DFT results

We ran vdW-DF3-opt2 on fluorite-type AuIn₂ and found that its elastic constant C33 is 82.0 GPa, its elastic constant C44 is 19.0 GPa and its elastic constant C66 is 19.0 GPa.